Simulation summary

We ran transition-state theory on optB88-vdW//r2SCAN+rVV10 (no better than guessing on published processes) on the initial uptake of tricarbonyl(trimethylenemethane)ruthenium after the inhibitor acetic acid (100 Pa; a layer with a one-molecule gap in each cell wherever it stays) on TiN(111) bearing a full monolayer of O on the next N sites, one third of them capped with H, vs. amorphous SiO2 at 4.1 OH/nm² (precursor gas at 10 Pa) (remark: r2SCAN+rVV10 missed its lab check on sticking probabilities; first steps on ideal surfaces, not a film's selectivity; one patch of a glass that a learned potential made; the reference surface relaxed to a lower form; the slab has a lower form; this approach missed its lab check on selectivity; uptake on oxidised TiN is rough) and found that its base-10 logarithm of the oxidized-TiN-to-SiO2 uptake rate ratio at 150 °C is -0.9.